According to r2SCAN on r2SCAN+rVV10 geometries, a surface F atom (bonded to 4 Y; 1.6 Å below the surface's top heavy atom) of fluorinated bixbyite Y2O3(111), with 9.3 F per nm² (remark: one of several forms of this termination) has an initial-state Bader charge of F (no core hole) of -0.83 e and a Q_Bader of F (final state, incl. core-hole charge) of -0.06 e.

According to r2SCAN, a Zn atom (bonded to 4 O; 3.02 Å from the defect) at an O vacancy (charge +2; the missing O was bonded to 2 Ga and 1 Zn; nearest metals Ga at 2.2 Å, Zn at 2.3 Å, Ga at 2.6 Å, Zn at 3.0 Å and Ga at 3.3 Å) in low-density a-InGaZnO₄ (ρ = 5.24 g/cm³) (remark: such values missed their lab check; a learned potential made the glass; the structure isn't a minimum in HSE06; includes a lasting rearrangement of the glass) has a ⁶⁷Zn quadrupole coupling constant (C_Q) of 17.0 MHz and a quadrupolar asymmetry of 0.76.

At the HSE06 on r2SCAN geometries level, an O atom (bonded to 2 In and 1 Ga; 2.85 Å from the defect) at an O vacancy holding one H (charge -1; as H on metal; the missing O was bonded to 3 In and 1 Ga; nearest metals In at 1.8 Å, In at 2.4 Å, Ga at 2.6 Å, In at 3.5 Å and In at 3.6 Å) in amorphous oxide with a metal composition of In:Ga:Zn = 2:1:1 (remark: such values missed their lab check; a learned potential made the glass; it may ionize in a larger cell; metals trap two of the electrons, and in HSE06 such forms are almost never as stable as charge +1; includes a lasting rearrangement of the glass) shows a C_Q (e²qQ/h) of ¹⁷O of 5.17 MHz.

At the HISS level, a Si dangling bond (backed by two N and one O) near the interface of Si2N2O on Si(001) (3.4 Å into the amorphous Si2N2O from interface 2, total charge 0, reaction: Si-F + H2O → Si-OH + HF) (remark: one path at one site in one model; the end differs between HSE06 and r2SCAN; not checked against measurements) shows a product-state energy referenced to the isolated neutral passivated defect and gaseous H₂O of 0.69 eV.

At the r2SCAN+rVV10 level, a slab model of the tetragonal ZrO₂ (112) surface (P42/nmc, free-standing, 8 cation layers) (3.6 × 3.6 × 5.2 Å cell setting, +3% equibiaxial strain, adsorbate-free) (remark: the same calculation in HSE06 missed its lab check; it may have no barrier to the lower form; only metastable; the k-mesh can miss a band edge) shows an ionization energy from the bulk VBM averaged over both surfaces of 6.08 eV.

At the r2SCAN+rVV10//rev-vdW-DF2 level, the loss of one H atom from adsorbed BH₂ to the Mo(321) surface, leaving BH* and H* (remark: the same calculation in rev-vdW-DF2 missed its lab check) shows a forward barrier E_a,fwd, referenced to the adsorbed reactant of 0.35 eV.

At the r2SCAN with HSE06 band edges level, Pᵢ in diamond (carbon) (μ_i = μ_i(pure element) for every species) (remark: a lower state may be missing; not checked against measurements) shows a formation energy for E_F in the middle of the band gap of 15.04 eV and a defect charge state q (E_F at midgap) of 0.00 e.

At the HSE06 ΔSCF on r2SCAN+rVV10 geometries level, a Cl atom (bonded to Zr, and to Al of the surface; one of 4 alike) of intact adsorbed ZrCl4 on AlN(10-10) (clean surface) (adsorbate coverage of 1.08 per nm²) (remark: its lab check passed, but had no case like this) shows a Cl 2p3/2 core ionization energy (relative to the vacuum level of the surface with no adsorbate, calibrated using one experimental peak) of 204.39 eV.

According to r2SCAN, a Zn atom (bonded to 4 O; to 5 O without the defect; 2.50 Å from the defect) at an O vacancy (charge 0; the missing O was bonded to 2 In, 1 Ga and 1 Zn; nearest metals In at 1.6 Å, In at 2.0 Å, Zn at 2.5 Å, Ga at 2.8 Å and Zn at 3.6 Å) in amorphous In-Ga-Zn oxide (In:Ga:Zn = 5:1:3) (remark: not checked against measurements; a learned potential made the glass; with the core hole its sign may differ) has an initial-state Zn 1s core-level shift (CLS) from the mean Zn binding energy in the defect-free film of -0.08 eV and an initial-state ΔBE(Zn 1s) vs. the same atom without the defect of 0.19 eV.

At the RPBE//rev-vdW-DF2 level, NH3 adsorbed on Ir(111) precovered with 1.2 (EtCp) per nm² (1.61 nm² cell) (remark: the same calculation in rev-vdW-DF2 missed its lab check on clean surfaces) shows a chemisorption or physisorption energy (negative if bound) of -0.47 eV.

At the PBEsol level, AgMo₆Se₈ Chevrel phase (crystal structure from r2SCAN) shows a G/A (ballistic) across (0001) of 0.191 ×10¹⁵ S/m², a G/A (ballistic) across (10-10) of 0.202 ×10¹⁵ S/m², a G/A (ballistic) across (11-20) of 0.197 ×10¹⁵ S/m² and a G/A (ballistic) across (10-11) of 0.197 ×10¹⁵ S/m².

At the r2SCAN level, interstitial H near the interface of SiO₂ on Si₀.₇₅Ge₀.₂₅(001) strained to Si (2.0 Å from interface 2 in a-SiO₂, bonded to 1 O for q = +1 and to 1 H for q = -1) (remark: one site in one model; a metastable level in HSE06; the defect moves or rebonds away from this site; the same calculation in HSE06 missed its lab check) shows a thermodynamic charge-state transition energy (+1/0) from the valence band top of Si₀.₇₅Ge₀.₂₅ of 0.29 eV.

At the scalar-relativistic ωB97M-V level, the Ti–Os pair (neutral atoms, isolated) (lowest state found, classical two-body scattering using the repulsive portion of V(R), COM collision energy) (remark: not checked against measurements) shows a cross section for momentum transfer at an energy of 100 eV of 3.89 Å², a cross section for momentum transfer at an energy of 300 eV of 2.60 Å², a cross section for momentum transfer at an energy of 1000 eV of 1.51 Å² and a cross section for momentum transfer at an energy of 3000 eV of 0.815 Å².

According to LDA, Ge-alloyed polar Pca2₁ Hf₀.₅Zr₀.₅O₂ with Ge on 3.12% of cation sites (unstressed, one Zr₁₆Hf₁₅GeO₆₄ SQS, uniform polarization inversion, polar → tetragonal → reversed polar) (remark: the same calculation in r2SCAN+rVV10 missed its lab check; real films switch at far lower fields) has an intrinsic coercive field from the maximum slope of the switching path, forward of 12.2 MV/cm and an intrinsic switching field from the maximum slope of the energy path, backward of 11.6 MV/cm.

According to r2SCAN on r2SCAN+rVV10 geometries, La in place of Hf paired with a vacancy of O at the 180° domain wall on (100) in polar orthorhombic (Pca21) HfO2 (with the tetragonal pattern reversed and the polar layers in register, charge +1, defect at (0, 0, 0) and (0.25, -0.25, 0.25) of the non-polar parent's cell, 3-fold O site, one defect per 51 Å² of wall) (remark: not checked against measurements; the defect's form is only metastable; the wall slides freely from some places; uncorrected for its images' field, which can attract the wall) has a binding energy of the defect to the domain wall, positive for attraction of 1.501 eV.

At the RPBE//rev-vdW-DF2 level, Magnéli phase tetravanadium heptoxide (remark: not checked against measurements; open d shells are described poorly without a U) shows an enthalpy of formation at 298 K from solid V and O₂ gas at 1 bar (harmonic approximation) of -2.161 eV/atom.